Calculated properties

Compound  Case  Theory  Average Bader charge of 3 Y atoms 3.8 Å from the defect center [e]  Average Bader charge of 2 Y atoms 3.9 Å from the defect center [e]  Average Bader charge of 2 Y atoms 4.2 Å from the defect center [e]
bixbyite yttrium oxide  Ge substituting for Y, charge q = -1, host site Y (CN 6, d(Y–O) = 2.28 Å)  r2SCAN meta-GGA  2.20  2.20  2.19